Computed values

With TM, we obtain for Hf2Si (dihafnium silicide) [P-62m] a computed energy gap of 0.0 eV.